Simulation summary

| formula | symmetry | case | method | result |
|---|---|---|---|---|
| CuLaSiTa | #141 | - | DFT-r2SCAN | ρ_calc 8.37 g/cm^3; energy above the convex hull of competing phases 49 meV per atom; cohesive energy per atom 5.59 eV/atom; electronic density of states at the Fermi level N(EF) 0.58 per eV per atom |
| KNaO6W2 | #123 | (100)-oriented surface | DFT-r2SCAN | specific surface energy 1.13 J/m2 |
| As3Ga4LiPb | #215 | - | DFT-r2SCAN | atomic volume 23.3 Å^3/atom |
| Cu2VO5 | P-1 | no spin | DFT-r2SCAN | calculated VBM–CBM gap 0.00 eV |